Q: What does r2SCAN give for BaNi3Si2 (C2/m, #12)?
A: The distance between the nearest nickel and silicon atoms is 2.20 Å and the distance between the nearest barium and silicon atoms is 3.33 Å.

Task: estimate the r2SCAN result for CsBaHgF6 (Imma, #74).
Answer: electron density-of-states effective mass 14 m₀, N_C (300 K) 1.4e+21 cm⁻³, gap to the next-higher conduction band in the same spin channel 3.58 eV, hole effective mass 16 m₀, hole DOS mass m_dh 16 m₀ and effective valence band density of states (300 K) 1.6e+21 cm⁻³

Task: estimate the r2SCAN result for CaPdIn5 (P4/mmm, #123).
Answer: average partial charge on calcium by Bader partitioning 1.29 e, average partial charge on palladium by Bader partitioning -0.89 e and average partial charge on indium by Bader partitioning -0.08 e

Task: estimate the r2SCAN result for PuOs3B2 (P6/mmm, #191).
Answer: distance between the nearest osmium and boron atoms 2.19 Å and nearest-neighbour spacing d(Pu–Pu) 2.97 Å